Computed values

Q: What does PET-MAD-S 1.6 (machine-learned potential) give for Al₅P₃BiSb in R3m (+1.8% shear strain between [1-100] and [0001])?
A: The lowest optical phonon at the zone centre (negative if imaginary) is 34.85 cm⁻¹.

Task: estimate the PBEsol result for Rb3InI4 in Cmmm.
Answer: lowest optical phonon at the zone centre (negative if imaginary) 20.38 cm⁻¹, mean electronic relative permittivity 3.550 and long-wavelength refractive index (mean over directions) 1.884

Q: What does HSE06 give for Pd₅AuAs in P4/mmm (remark: doubtful: it includes the strain energy of another functional's geometry)?
A: The energy of formation is -0.38 eV/atom.

Q: What does r2SCAN give for Sr3SnO4 in Amm2?
A: The computed smallest direct gap is 2.534 eV.

Q: What does HSE06 give for GaCu₅ in Cmmm (+1% biaxial strain in the (001) plane)?
A: The computed band gap is 0.00 eV.

Task: estimate the PBEsol result for IGZO in R3m (-3% biaxial strain in the (11-20) plane).
Answer: volume 11.3 Å³/atom

Q: What does HSE06 give for AlInPSb in Pmm2 (-3% biaxial strain in the (001) plane, other dimensions held)?
A: The computed band gap is 0.89 eV.

Task: estimate the WC result for Zr2Ti2PbSb in I4mm.
Answer: energy of formation -0.42 eV/atom

Task: estimate the PET-OMat-S (machine-learned potential) result for TaGeSi in Cmmm.
Answer: energy of formation -0.26 eV/atom

Task: estimate the HSE06 result for AgIrCaBaN in Imma (+1% biaxial strain in the (001) plane, other dimensions held).
Answer: lowest optical phonon at the zone centre (negative if imaginary) 18.71 cm⁻¹

Q: What does PBEsol give for AuNaBa₂O₄ in P4/mmm?
A: The mean electron mass is 0.72 m_e.

Task: estimate the r2SCAN result for FeBaSO₆ in P312.
Answer: energy of formation -1.71 eV/atom